Computed values

ordered WSi$_{1.5}$Ge$_{0.5}$ (No. 38) | PBEsol | formation enthalpy -0.3 eV/atom
Fe$_{3}$CoPdNi (No. 38), (010)-oriented surface, 7.3-Å-thick slab | PBEsol | mean density of states in a window of roughly ±0.2 eV centred on E$_{F}$ 1.034 states/eV per atom | spin polarization P close to the Fermi level -69.74 % | largest local magnetic moment (spin contribution) 2.936 μ_B
CuInSnGeO$_{6}$ (No. 146) | MACE-MPA-0 (machine-learned potential) | elastic Debye temperature θ$_{D}$ 391.8 K
WS$_{2}$, point defect Vac$_\text{W}^{×}$ in a sheet, 36-atom supercell | PBE | EA 5.4 eV
W$_{2}$Mo (No. 164), (10-10)-oriented surface, 3.9-Å-thick slab | PBEsol | WF 4.3 eV
SnGeSb2Te5 (Cm), (010) surface, 9.2 Å film | PBEsol | WF 4.6 eV
Na2CdPb (F-43m), Bi substituting for Cd, 1 in 8 | SevenNet-l3i5 (machine-learned potential) | energy of substitution -0.2 eV
HgPBr (No. 8), atomically thin sheet, layer number N = 1 | LDA | calculated band gap 0.0 eV
ordered Ga$_{0.2}$Al$_{0.8}$P (No. 119), (100)-oriented surface, 5.8-Å-thick slab | BLYP+D3 (remark: doubtful: it includes the strain energy of another functional's geometry) | surface energy γ 1.1 J/m²
Ag$_{3}$In$_{2}$Sn (No. 123) | r2SCAN | length of lattice vector a 3.113 angstrom | lattice constant c 12.92 angstrom
GaNbC$_{2}$ (No. 186), (10-10)-oriented surface, 14.9-Å-thick slab | PBEsol | VBM depth below vacuum 3.4 eV
AuSn$_{2}$Sb$_{2}$ (No. 41), (100)-oriented surface, 13.1-Å-thick slab | r2SCAN+SOC | mean density of states in a window of roughly ±0.2 eV centred on E$_{F}$ 0.331 states/eV per atom